Simulation summary

OFR2 run on W2IrRh3Al2 in Amm2 (remark: doubtful: it includes the strain energy of another functional's geometry) finished: energy relative to the I4mm order = 1.873 meV/atom
hybrid DFT (HSE06) run on BaSrMgS₂I₂ in Cmmm finished: energy relative to the I4mm order = 0.023 meV/atom
hybrid DFT (HSE06) run on Nb₃VCr₂Co₂ in Pmm2 (remark: doubtful: it includes the strain energy of another functional's geometry) finished: energy relative to the I4mm order = -28.57 meV/atom
BLYP run on SrLaVO4 in Cmmm (remark: doubtful: it includes the strain energy of another functional's geometry) finished: energy relative to the I4mm order = 4.616 meV/atom
SG4 run on SrRh₂SiGe in Cm (remark: doubtful: it includes the strain energy of another functional's geometry) finished: energy relative to the I4mm order = 3.935 meV/atom
hybrid DFT (HSE06) run on NbMoCo in P2/m (remark: doubtful: it includes the strain energy of another functional's geometry) finished: energy relative to the I4mm order = 121.2 meV/atom
PET-MAD-S 1.6 (machine-learned potential) run on Hf4Ag3PdCu4 in Amm2 finished: energy relative to the I4mm order = -0.404 meV/atom
DFT (r2SCAN) run on BaSrCa₄P₂Bi₂ in P4mm, P4mm atomic arrangement with 0% mixed pairs finished: energy relative to the I4mm order = -2.756 meV/atom